First-principles data

CaSnO3–SrHfO3 heterointerface, strained to KTaO3 (001); a dielectric-dependent hybrid with spin–orbit coupling (remark: this method failed a lab check: barrier for electrons); conduction band lineup (SrHfO3 measured from CaSnO3): 1.793 eV
Ge–Al0.6875Ga0.3125As0.6875P0.3125 heterointerface, strained to Ge (110); HSE06 with spin–orbit coupling (remark: this method failed a lab check: barrier for electrons); conduction band lineup (Al0.6875Ga0.3125As0.6875P0.3125 measured from Ge): 0.088 eV
InxAl1−xSb (x = 0.25)–In0.875Al0.125As0.875Sb0.125 heterointerface, strained to InAs (001); HSE06 with spin–orbit coupling; conduction band lineup (In0.875Al0.125As0.875Sb0.125 measured from In0.25Al0.75Sb): -1.194 eV; valence band lineup (In0.25Al0.75Sb measured from In0.875Al0.125As0.875Sb0.125): 0.346 eV; theoretical E_g(In0.25Al0.75Sb): 1.226 eV; theoretical E_g(In0.875Al0.125As0.875Sb0.125): 0.378 eV
In0.375Al0.25Ga0.375As0.875Sb0.125/In0.4375Ga0.5625As0.6875Sb0.3125 on InP(001); HSE06 with spin–orbit coupling; conduction band lineup (In0.4375Ga0.5625As0.6875Sb0.3125 measured from In0.375Al0.25Ga0.375As0.875Sb0.125): -0.117 eV; valence band lineup (In0.375Al0.25Ga0.375As0.875Sb0.125 measured from In0.4375Ga0.5625As0.6875Sb0.3125): -0.344 eV; theoretical E_g(In0.375Al0.25Ga0.375As0.875Sb0.125): 0.861 eV; theoretical E_g(In0.4375Ga0.5625As0.6875Sb0.3125): 0.401 eV
In0.1875Al0.8125As0.6875Sb0.3125/InAs0.6875Sb0.3125 on GaSb(001); HSE06 with spin–orbit coupling (remark: a layer has next to no gap); conduction band lineup (InAs0.6875Sb0.3125 measured from In0.1875Al0.8125As0.6875Sb0.3125): -1.007 eV; valence band lineup (In0.1875Al0.8125As0.6875Sb0.3125 measured from InAs0.6875Sb0.3125): -0.305 eV; theoretical E_g(In0.1875Al0.8125As0.6875Sb0.3125): 1.316 eV
GaP–In0.125Ga0.875As0.5P0.5 heterointerface, strained to AlAs0.0625P0.9375 (001); HSE06 with spin–orbit coupling; conduction band lineup (In0.125Ga0.875As0.5P0.5 measured from GaP): 0.070 eV; valence band lineup (GaP measured from In0.125Ga0.875As0.5P0.5): -0.395 eV; theoretical E_g(GaP): 2.112 eV; theoretical E_g(In0.125Ga0.875As0.5P0.5): 1.787 eV
GaAs0.125Sb0.875/Al0.4375Ga0.5625Sb on InAs(001); HSE06 with spin–orbit coupling; conduction band lineup (Al0.4375Ga0.5625Sb measured from GaAs0.125Sb0.875): 0.475 eV; valence band lineup (GaAs0.125Sb0.875 measured from Al0.4375Ga0.5625Sb): 0.152 eV; theoretical E_g(GaAs0.125Sb0.875): 0.487 eV; theoretical E_g(Al0.4375Ga0.5625Sb): 1.113 eV
InxAl1−xAs (x = 0.4375)–GaAs1−xSbx (x = 0.75) heterointerface, strained to In0.4375Al0.5625As (001); HSE06 with spin–orbit coupling; conduction band lineup (GaAs0.25Sb0.75 measured from In0.4375Al0.5625As): 0.076 eV; valence band lineup (In0.4375Al0.5625As measured from GaAs0.25Sb0.75): -1.009 eV; theoretical E_g(In0.4375Al0.5625As): 1.589 eV; theoretical E_g(GaAs0.25Sb0.75): 0.656 eV